Q: What does r2SCAN+rVV10 give for MgH2F4 (P21/c) (orbitals: F H Mg)?
A: The calculated offset of the lowest direct gap above the band gap Eg in a free-standing single layer is 0.00 eV, the ionisation energy of a free-standing layer is 10.45 eV, the vacuum level difference across the freestanding monolayer is 0.00 eV, the calculated Eg(monolayer) − Eg(bulk) is 0.45 eV and the net magnetic moment per unit area of a freestanding monolayer is 0 μB per nm².

Q: What does r2SCAN+rVV10 give for RhSCl (P-3m1)?
A: The calculated offset of the lowest direct gap above the band gap Eg in a free-standing single layer is 0.32 eV, the ionisation energy of a free-standing layer is 6.39 eV, the vacuum level difference across the freestanding monolayer is 0.11 eV, the calculated Eg(monolayer) − Eg(bulk) is 1.14 eV and the net magnetic moment per unit area of a freestanding monolayer is 0 μB per nm².

Q: What does vdW-DF3-opt2 give for TaOCl2 (C2/m)?
A: The calculated offset of the lowest direct gap above the band gap Eg in a free-standing single layer is 0.11 eV, the ionisation energy of a free-standing layer is 5.86 eV, the vacuum level difference across the freestanding monolayer is 0.00 eV, the calculated Eg(monolayer) − Eg(bulk) is 0.07 eV and the net magnetic moment per unit area of a freestanding monolayer is 0 μB per nm².

Q: What does rev-vdW-DF2 give for Si2O3Br2 (P321)?
A: The calculated offset of the lowest direct gap above the band gap Eg in a free-standing single layer is 0.00 eV, the ionisation energy of a free-standing layer is 7.46 eV, the vacuum level difference across the freestanding monolayer is 0.00 eV, the calculated Eg(monolayer) − Eg(bulk) is 0.39 eV and the net magnetic moment per unit area of a freestanding monolayer is 0 μB per nm².